PET-MAD-S 1.6 (machine-learned potential) predicts that PdCoOS (space group R3m) (+2% (11-20) biaxial strain, out-of-plane dimension fixed) has a total energy per atom referenced to zero strain of 13.20 meV/atom and an average in-plane stress (tensile positive) of 7.955 GPa. PBEsol predicts that GeSi2O6 (space group C222) (+3.6% (100) biaxial strain, out-of-plane dimension fixed) has a total energy per atom referenced to zero strain of 28.47 meV/atom and an average in-plane stress (tensile positive) of 8.590 GPa. PET-OMat-S (machine-learned potential) gives Ru3MnO8 (ruthenium manganese oxide) (space group C2/m) (+3% (001) biaxial strain, out-of-plane dimension fixed) a total energy per atom referenced to zero strain of 25.25 meV/atom and an average in-plane stress (tensile positive) of 11.70 GPa. PBEsol predicts that KNbO3 (potassium niobium oxide) (space group P4mm) (uniaxially strained by -2.25% along [110]) has a total energy per atom referenced to zero strain of 5.133 meV/atom and a uniaxial stress (+ tensile, − compressive) of -5.672 GPa. PBEsol predicts that orthorhombic ZnSb (space group Pbca) (+2% uniaxial strain along [100]) has a total energy per atom referenced to zero strain of 2.213 meV/atom and a uniaxial stress (+ tensile, − compressive) of 1.465 GPa. PET-OMat-S+D3(BJ) (machine-learned potential) gives ScAl5N6 (scandium aluminum nitride) (space group C2/m) (uniaxially strained by -2% along [010]) a total energy per atom referenced to zero strain of 5.595 meV/atom and a uniaxial stress (+ tensile, − compressive) of -10.39 GPa. PBEsol gives wurtzite GaN (space group P63mc) (biaxial ε_∥ = +2.4%, (11-20) plane) a total energy per atom referenced to zero strain of 15.28 meV/atom and an average in-plane stress (tensile positive) of 8.931 GPa. PET-OMAD-S (machine-learned potential) gives ordered GeS0.2Te0.8 (space group Cm) (biaxial ε_∥ = +1.2%, (001) plane) a total energy per atom referenced to zero strain of 1.262 meV/atom and an average in-plane stress (tensile positive) of 0.679 GPa. LDA predicts that Mo4SSe6Te (space group Pm) (+4.5% uniaxial strain along [010]) has a total energy per atom referenced to zero strain of 19.56 meV/atom and a uniaxial stress (+ tensile, − compressive) of 6.647 GPa. LDA gives ordered ZnS0.5Se0.5 (space group P3m1) (biaxial ε_∥ = +4.5%, (0001) plane) a total energy per atom referenced to zero strain of 36.59 meV/atom and an average in-plane stress (tensile positive) of 6.026 GPa. MACE-MPA-0+D3(BJ) (machine-learned potential) gives MoWS4 (space group C2/m) (-1% biaxial strain in the (100) plane) a total energy per atom referenced to zero strain of 3.995 meV/atom and an average in-plane stress (tensile positive) of -3.643 GPa. r2SCAN predicts that ordered Mg0.75Cd0.25O (space group Pm-3m) (biaxial ε_∥ = -1%, (001) plane) has a total energy per atom referenced to zero strain of 2.295 meV/atom and an average in-plane stress (tensile positive) of -3.172 GPa.